First-principles data

Calculations on Cd3HgTe4 (R3m) (+2.25% uniaxial strain along [1-100], other dimensions held) with HSE06 yield an average distance from each atom to its closest neighbor of 2.859 Å, a shortest center-to-vertex distance in the Te coordination polyhedron of 2.858 Å and a longest Te bond length in the first coordination shell of 2.874 Å.
With r²SCAN, we obtain for RbMgTlF4 (No. 107) (+2.4% biaxial strain in the (001) plane, other dimensions held) an average distance from each atom to its closest neighbor of 2.255 Å, a shortest center-to-vertex distance in the Tl coordination polyhedron of 2.854 Å and a longest Tl bond length in the first coordination shell of 3.072 Å.
Calculations on Sn7C (Pm) (+5.4% shear strain between [001] and [010]) with r²SCAN yield an average distance from each atom to its closest neighbor of 2.522 Å, a shortest center-to-vertex distance in the C coordination polyhedron of 2.222 Å and a longest C bond length in the first coordination shell of 2.477 Å.
With HSE06, we obtain for InGa3P2As2 (No. 160) (+1.12% shear strain between [0001] and [1-100]) an average distance from each atom to its closest neighbor of 2.433 Å, a shortest center-to-vertex distance in the P coordination polyhedron of 2.370 Å and a longest P bond length in the first coordination shell of 2.549 Å.
Calculations on Y2AuPd (Fm-3m) (on the lattice of Y2RhPd) with r²SCAN yield an average distance from each atom to its closest neighbor of 2.994 Å and an average nearest-neighbor distance at the 8-coordinate Au site of 2.994 Å.
With PBEsol, we obtain for GaAl2PBi2 (Imm2) (on the lattice of GaAl2PSb2) an average distance from each atom to its closest neighbor of 2.450 Å and an average nearest-neighbor distance at the 4-coordinate Bi site of 2.669 Å.
With r²SCAN, we obtain for AuIn3As2Te2 (P-4m2) (+4.5% shear strain between [110] and [001]) an average distance from each atom to its closest neighbor of 2.676 Å, a shortest center-to-vertex distance in the As coordination polyhedron of 2.653 Å and a longest As bond length in the first coordination shell of 2.680 Å.
With r²SCAN, we obtain for RuAl5 (No. 140) (on the lattice of CoAl5) an average distance from each atom to its closest neighbor of 2.498 Å and an average nearest-neighbor distance at the 10-coordinate Ru site of 2.525 Å.
With r²SCAN, we obtain for Ba4S3O (No. 12) (on the lattice of Ra4S3O) an average distance from each atom to its closest neighbor of 3.091 Å and an average nearest-neighbor distance at the 6-coordinate Ba site of 3.187 Å.
With r²SCAN, we obtain for Ag4AuSn (C2) (-3.6% uniaxial strain along [001], other dimensions held) an average distance from each atom to its closest neighbor of 2.835 Å, a shortest center-to-vertex distance in the Ag coordination polyhedron of 2.834 Å and a longest Ag bond length in the first coordination shell of 3.006 Å.
Calculations on MoIr (No. 123) (on the lattice of VIr) with r²SCAN yield an average distance from each atom to its closest neighbor of 2.657 Å and an average nearest-neighbor distance at the 12-coordinate Mo site of 2.685 Å.
Calculations on NaBaHgSb (No. 216) with r²SCAN yield an average distance from each atom to its closest neighbor of 3.487 Å, a unit-cell edge length a of 8.052 Å and an average nearest-neighbor distance at the 8-coordinate Ba site of 3.487 Å.
Calculations on CdZn5Se6 (P3m1) (on the lattice of MgZn5Se6) with r²SCAN yield an average distance from each atom to its closest neighbor of 2.453 Å and an average nearest-neighbor distance at the 4-coordinate Cd site of 2.591 Å.
With r²SCAN, we obtain for RuPdAlGa (No. 47) (on the lattice of RuPdZnGa) an average distance from each atom to its closest neighbor of 2.589 Å and an average nearest-neighbor distance at the 14-coordinate Al site of 2.785 Å.
Calculations on FrRuCl2F4 (No. 2) with PBEsol (remark: not the ground state) yield an average distance from each atom to its closest neighbor of 2.140 Å, a unit-cell edge length a of 6.007 Å, a cell length c of 6.324 Å, an average F nearest-neighbor distance of 1.881 Å and an average Cl nearest-neighbor distance of 2.270 Å.
With r²SCAN, we obtain for zinc-blende BeSe (F-43m) (+2.25% shear strain between [001] and [110]) an average distance from each atom to its closest neighbor of 2.224 Å, a shortest center-to-vertex distance in the Se coordination polyhedron of 2.224 Å and a longest Se bond length in the first coordination shell of 2.252 Å.
With r2SCAN+D3(BJ), we obtain for SnGe3S8 (C2/m) (on the lattice of SnPt3S8) an average distance from each atom to its closest neighbor of 2.447 Å and an average nearest-neighbor distance at the 6-coordinate Ge site of 2.446 Å.
Calculations on potassium arsenide (No. 194) (on the lattice of K3P) with HSE06 yield an average distance from each atom to its closest neighbor of 3.310 Å and an average nearest-neighbor distance at the 11-coordinate As site of 3.520 Å.
Calculations on Hf2BSe MAX phase (on the lattice of Hf2CSe) with r²SCAN yield an average distance from each atom to its closest neighbor of 2.434 Å and an average nearest-neighbor distance at the 6-coordinate B site of 2.338 Å.
Calculations on Lu2TeS (No. 160) (on the lattice of Sc2TeS) with r²SCAN yield an average distance from each atom to its closest neighbor of 2.681 Å and an average nearest-neighbor distance at the 3-coordinate Lu site of 2.603 Å.
With HSE06, we obtain for chalcopyrite CuBSe2 (I-42d) (-4.5% biaxial strain in the (100) plane, other dimensions held) an average distance from each atom to its closest neighbor of 2.097 Å, a shortest center-to-vertex distance in the Se coordination polyhedron of 2.016 Å and a longest Se bond length in the first coordination shell of 2.029 Å.
With r²SCAN, we obtain for TaV2W2Mo (No. 38) (on the lattice of TaNb2W2Mo) an average distance from each atom to its closest neighbor of 2.744 Å and an avg. 1NN shell distance (V site) of 2.893 Å.
With rVV10, we obtain for vanadium ditelluride (No. 164) (+2.4% shear strain between [1-100] and [0001]) an average distance from each atom to its closest neighbor of 2.739 Å, a shortest center-to-vertex distance in the Te coordination polyhedron of 2.739 Å and a longest Te bond length in the first coordination shell of 2.746 Å.
With HSE06+D3, we obtain for TaSe2H (No. 160) (on the lattice of TaS2H) an average distance from each atom to its closest neighbor of 2.248 Å and an average nearest-neighbor distance at the 6-coordinate Se site of 2.592 Å.
Calculations on BaGaBO3F2 (No. 176) (on the lattice of BaAlBO3F2) with r²SCAN yield an average distance from each atom to its closest neighbor of 1.761 Å and an average nearest-neighbor distance at the 5-coordinate Ga site of 1.892 Å.
With r²SCAN, we obtain for Al3N2P (No. 156) (+4.5% shear strain between [0001] and [11-20]) an average distance from each atom to its closest neighbor of 1.962 Å, a shortest center-to-vertex distance in the N coordination polyhedron of 1.887 Å and a longest N bond length in the first coordination shell of 2.002 Å.
With r²SCAN, we obtain for hafnium titanate (No. 13) (on the lattice of HfZrO4) an average distance from each atom to its closest neighbor of 2.021 Å and an average nearest-neighbor distance at the 6-coordinate Ti site of 2.044 Å.
Calculations on Cd4ZnSe2Te3 (No. 160) (on the lattice of Hg4ZnSe2Te3) with r²SCAN yield an average distance from each atom to its closest neighbor of 2.712 Å and an average nearest-neighbor distance at the 4-coordinate Cd site of 2.768 Å.
With r²SCAN, we obtain for In7P2As2Sb3 (No. 160) (+2.4% uniaxial strain along [0001], other dimensions held) an average distance from each atom to its closest neighbor of 2.684 Å, a shortest center-to-vertex distance in the P coordination polyhedron of 2.593 Å and a longest P bond length in the first coordination shell of 2.669 Å.
Calculations on CuAuGa2S4 (No. 82) (on the lattice of CuAuAl2S4) with r²SCAN yield an average distance from each atom to its closest neighbor of 2.309 Å and an average nearest-neighbor distance at the 4-coordinate Ga site of 2.288 Å.
With r²SCAN, we obtain for HfMoGe (No. 62) (+1.5% uniaxial strain along [010], other dimensions held) an average distance from each atom to its closest neighbor of 2.640 Å, a shortest center-to-vertex distance in the Hf coordination polyhedron of 2.770 Å and a longest Hf bond length in the first coordination shell of 3.152 Å.
With r²SCAN, we obtain for CrC2 (No. 191) (on the lattice of CrB2) an average distance from each atom to its closest neighbor of 1.914 Å and an average nearest-neighbor distance at the 3-coordinate C site of 1.721 Å.